* Mn2V3O8 (C2/m): HSE06 hybrid DFT volume 10.9 Å³/atom
* LiTb2RuO6 (P21/c): r²SCAN+rVV10 volume 11.2 Å³/atom
* cubic Ti3AlC (Pm-3m): PBEsol+DMFT at 600 K with a fixed double counting magnetic ions' share of the states at the poorer edge of the gap by DMFT, taken as 0 if there is no gap or a wide band sets it 0.00 %
* orthorhombic NbPtGe(012) surface (Pnma): r2SCAN meta-GGA work function 4.52 eV